Compound; Case; Functional; Remark; Result
iPrOH adsorbed on amorphous SiO2 with 2.1 OSiMe3 and 2.1 OH per nm²; intact molecule, surface coverage 0.69 nm^-2; HSE06-D3//r2SCAN+rVV10; "not checked against measurements; distant slab atoms move, so it may depend on the cell's size; one small patch, and a learned potential made the glass; the surface is metastable, as it has a lower form"; adsorption energy, negative when adsorption is favourable -0.81 eV
SiH3Cl adsorbed on Si-terminated PtSi(011) (axes b < a < c); -; optB88-vdW//rev-vdW-DF2; the same calculation in rev-vdW-DF2 missed its lab check; "surface binding energy of the adsorbate, Eb (negative if bound) -0.40 eV; reaction energy to form it from the gases SiH4, HCl and H2 -1.18 eV"
SiMe3Cl adsorbed on hydroxylated α-Al2O3(0001), with 15.3 bridging OH per nm²; intact molecule, surface coverage 0.73 nm^-2; RPA@PBEsol//r2SCAN+rVV10; not checked against measurements; adsorption energy, negative when adsorption is favourable -0.35 eV
Al(NMe2)3 adsorbed on Si(100)-(2×1), with one OH and one H on each dimer, and every OH on the same side of the row; coverage 0.85 per nm², intact; RPBE-D3//r2SCAN+rVV10; "not checked against measurements; counts from the monomer, though the vapour can be largely dimers; at best metastable, as a reacted form is lower in r2SCAN+rVV10"; adsorption energy, negative when adsorption is favourable -1.30 eV
EtCpH adsorbed on the Co(0001) surface; EtCpH: 1-ethylcyclopentadiene; rev-vdW-DF2; this method missed its lab check; "surface binding energy of the adsorbate, Eb (negative if bound) -1.76 eV; energy of formation from CH4(g) and H2(g) 5.34 eV"
Hf(NEtMe)4 adsorbed on hydroxylated bixbyite Y2O3(111), with 3.1 bridging OH per nm²; intact molecule, surface coverage 0.52 nm^-2; RPBE-D3//r2SCAN+rVV10; "not checked against measurements; at best metastable, as a reacted form is lower in r2SCAN+rVV10; a bond of the surface opens"; adsorption energy, negative when adsorption is favourable -1.73 eV
TaBr5 on Si-terminated TaSi2(10-12); -; r2SCAN+rVV10//rev-vdW-DF2; "the same calculation in rev-vdW-DF2 missed its lab check; some starts fell apart, so it may be short-lived"; "surface binding energy of the adsorbate, Eb (negative if bound) -2.22 eV; energy of formation from Ta(s), HBr(g) and H2(g) -6.36 eV"
SiMe3(NMe2) adsorbed on GaN(0001), with NH2 on three in four of the top Ga atoms and NH3 on the rest; coverage 0.95 per nm², intact; r2SCAN+rVV10; "not checked against measurements; the slab has an unscreened polarization field"; adsorption energy, negative when adsorption is favourable -0.61 eV
atomic F adsorbed on hydroxylated monoclinic ZrO2(-111), with 2.3 terminal OH, 2.3 bridging OH and 2.3 H2O per nm²; surface concentration 0.75E14 cm-2; RPBE-D3//r2SCAN+rVV10; not checked against measurements; "adsorption energy, negative when adsorption is favourable -2.52 eV; adsorption energy using one-half the total energy of free F2 as the zero -1.54 eV"
adsorbed SiCl4 on Co/Si-terminated CoSi2(110); -; RPBE//rev-vdW-DF2; the same calculation in rev-vdW-DF2 missed its lab check; "surface binding energy of the adsorbate, Eb (negative if bound) 0.26 eV; reaction energy to form it from the gases HCl, SiH4 and H2 -2.49 eV"
CH3CH2CH3 adsorbate on (021)-oriented C49 TiSi2 terminated by its Si plane (lattice constants a < c < b); -; r2SCAN+rVV10//rev-vdW-DF2; the same calculation in rev-vdW-DF2 missed its lab check; "surface binding energy of the adsorbate, Eb (negative if bound) -0.28 eV; energy of formation from CH4(g) and H2(g) 1.23 eV"
SiH3N(C(CH3)(NCH(CH3)2))(CH(CH3)2) adsorbed on Si-terminated NiSi2(111); -; rev-vdW-DF2; this method missed its lab check; "surface binding energy of the adsorbate, Eb (negative if bound) -0.65 eV; ΔE_form (ref. CH4(g), NH3(g), SiH4(g), H2(g)) 5.83 eV"